First-principles data

Sc2Ge2Te5 (space group Cm), (010) surface, 5.8 Å film
functional: DFT-r2SCAN
mean nearest-neighbour distance: 2.778 Å
slab thickness between the outermost nuclei: 3.628 Å
minimum interatomic distance: 2.735 Å

Rh2O3(II), (010) surface, 7.7 Å film
functional: DFT-r2SCAN
mean nearest-neighbour distance: 1.976 Å
slab thickness between the outermost nuclei: 7.043 Å
minimum interatomic distance: 1.864 Å